Formula	System	Functional	Remark	Relative electronic energy of the product complex (separated reactants set to zero) [kJ mol⁻¹]
nucleophilic attack by F⁻(aq) on the SiON model cluster Si(OSiH3)(NH2)2-NHSiH3 with rupture of the Si–N bond	3 further explicit waters, etchant at 1 mol/L, associative path	ωB97M-V/SMD//B3LYP-D4	this method missed its lab check	-79.1
reaction of the HF2⁻ anion with Ge(SiH3)(OH)2–SiH3 (model compound for SiGe) that cleaves the Ge–Si linkage in water	no further explicit waters, etchant at 1 mol/L, associative path	ωB97M-V/SMD//B3LYP-D4	this method missed its lab check; with so few waters the separated reactants lie too high, so the etchant seems too reactive	-87.7
reaction of the HF2⁻ anion with Si(OSiH3)2(OH)–OSiH3 (model compound for SiO2) that cleaves the Si–O linkage in water	3 further explicit waters, etchant at 1 mol/L, associative path	ωB97M-V/SMD//B3LYP-D4	this method missed its lab check	-49.6
Si(OSiH3)2F–OSiH3 + H2O (aqueous Si–O cleavage assisted by H2SO4, SiO2 cluster model)	3 further explicit waters, etchant at 1 mol/L, its parts already together, associative path	ωB97M-V/SMD//B3LYP-D4	this method missed its lab check	-27.9
the aqueous cleavage of the Si-O bond of Si(OH)2F-OH by H3PO4	3 further explicit waters, etchant at 1 mol/L, associative path	ωB97M-V/SMD//B3LYP-D4	this method missed its lab check	-48.7
aqueous Sc-O scission with H3PO4 as the etching species (Sc(OH)F(H2O)-OSc(OH)2(H2O) cluster for Sc2O3)	3 further explicit waters, etchant at 1 mol/L, a path on which the metal first binds the new group	ωB97M-V/SMD//B3LYP-D4	this method missed its lab check; includes the metal's uptake of water; the metal may hold too few waters; forms with a further bridge, which can be much lower, were left out	-200.8
the aqueous cleavage of the In-O bond of [In(OH)3-OSi(OH)3]⁻ (a cluster model of a silicate of In) by HF with H3O⁺	3 further explicit waters, etchant at 1 mol/L, its parts already together, a path on which the metal first binds the new group	ωB97M-V/SMD//B3LYP-D4	this method missed its lab check; includes the metal's uptake of water; the metal may hold too few waters; forms with a further bridge, which can be much lower, were left out	-170.7
reaction in which OH⁻, accompanied by N(CH3)4⁺, splits the Si–N bond of the silicon nitride model fragment Si(OH)3-NHSiH3 in an aqueous medium	3 further explicit waters, etchant at 1 mol/L, its parts already together, associative path	ωB97M-V/SMD//B3LYP-D4	this method missed its lab check	-111.0